Simulation summary

| crystal | system | functional | remark | log10 of the ratio of the uptake rate on W(110) to that on Si₃N₄ at 150 °C | log10 of the ratio of the uptake rate on W(110) to that on Si₃N₄ at 250 °C | log10 of the ratio of the uptake rate on W(110) to that on Si₃N₄ at 350 °C |
|---|---|---|---|---|---|---|
| pristine W(110) compared with an amorphous Si₃N₄ surface carrying 4.3 NH₂ and 4.3 NH groups per nm² | initial uptake of Mo(CO)6 after the inhibitor benzenethiol (100 Pa; a layer with a one-molecule gap in each cell wherever it stays), P_prec = 10 Pa | transition-state theory on rev-vdW-DF2//r²SCAN+rVV10 (no better than guessing on published processes) | this method missed its lab check on sticking probabilities; first steps on ideal surfaces, not a film's selectivity; one patch of a glass that a learned potential made; the slab has a lower form; this approach missed its lab check on selectivity; uptake on W(110) may be too high | 13.2 | 11.5 | 10.3 |